VRuO<sub>5</sub> (No. 9); r2SCAN+rVV10; volume: 10 Å³/atom
Mn<sub>3</sub>ZnTe<sub>4</sub> (No. 121); r2SCAN+rVV10; modulus of rigidity (G): 14 GPa; Young's modulus: 38 GPa
CoMoOF5 (P1); r2SCAN+U+rVV10; magnetic moment per atom: 0.0 μ_B/atom
SnPtS<sub>2</sub> (No. 7); r2SCAN+rVV10; formation energy from the elements: -0.5 eV/atom
Zn4InP5 (Pm), no spin; r2SCAN+rVV10; volumetric mass density: 4.46 g/cm^3; cohesive energy E<sub>c</sub>: 2.97 eV/atom
GaHf<sub>6</sub>Sb (No. 200); r²SCAN; bulk elastic modulus: 118 GPa
zinc silicate-III (No. 62); r²SCAN; formation energy from the elements: -2.2 eV/atom [experiment: Zn2SiO4 (R-3): formation enthalpy = -1636.7 kJ/mol, or -2.4233 eV/atom (298 K)]
barium thioaluminate (No. 97); derived from r2SCAN and from the RPA on formation and cohesion (on r2SCAN's orbitals); unsigned error in the DFT E<sub>form</sub> relative to RPA: 0.05 eV/atom
Ge2TeS6 (P2); r2SCAN+rVV10; volumetric mass density: 3.36 g/cm^3; formation energy ΔE<sub>cp</sub> relative to the most competing phases: 57 meV/atom; cohesive energy E<sub>c</sub>: 3.44 eV/atom
SnPbTe<sub>2</sub> (No. 123); AFQMC on cohesion (against r2SCAN+rVV10); auxiliary-field quantum Monte Carlo correction to the cohesive energy: -0.05 eV/atom
anhydrite II (calcium sulfate); r²SCAN; bulk elastic modulus: 69 GPa [experiment: bulk modulus = 54 GPa (anhydrite)]
Bi2PoTe2 (C2/m); r2SCAN+rVV10; volume: 36 Å³/atom
Cu<sub>4</sub>BiO<sub>3</sub> (No. 2); r2SCAN+rVV10; formation energy from the elements: -0.7 eV/atom
Co<sub>4</sub>Na<sub>5</sub>O<sub>9</sub> (No. 12); r2SCAN+U (remark: the magnetic order is undecided); maximum local moment m<sub>max</sub>: 0.74 μB; saturation magnetisation μ_0M_s: 0.07 T; energy advantage of parallel spin alignment over the best alternative arrangement: -1 meV per magnetic atom
AlCdSrF<sub>7</sub> (No. 15); r²SCAN; formation energy from the elements: -3.6 eV/atom
Sc<sub>4</sub>N (No. 217); r²SCAN (remark: the magnetic order is undecided); magnetic moment per atom: 0.1 μ_B/atom